First-principles data

## bare Mo(110) versus amorphous Si₃N₄ with 4.3 NH₂ and 4.3 NH per nm², initial uptake of Mo(C6H6)2 after the inhibitor bis(dimethylamino)dimethylsilane (100 Pa; a full layer wherever it stays), partial pressure of the precursor: 10 Pa
transition-state theory on rev-vdW-DF2//r2SCAN+rVV10 (no better than guessing on published processes) results
remark: this method missed its lab check on sticking probabilities; first steps on ideal surfaces, not a film's selectivity; one patch of a glass that a learned potential made; the limits are for a further step that takes 1 s or no time; the slab has a lower form; this approach missed its lab check on selectivity; uptake on Mo(110) may be too high; uptake on Si3N4 may be too low
lower limit of log10 of the uptake rate on Mo(110) over that on Si3N4 (150 °C): -1.1
lower limit of log10 of the uptake rate on Mo(110) over that on Si3N4 (250 °C): -0.8
lower limit of log10 of the uptake rate on Mo(110) over that on Si3N4 (350 °C): -0.6
upper limit of log10 of the uptake rate on Mo(110) over that on Si3N4 (150 °C): 2.5
upper limit of log10 of the uptake rate on Mo(110) over that on Si3N4 (250 °C): 1.9
upper limit of log10 of the uptake rate on Mo(110) over that on Si3N4 (350 °C): 1.6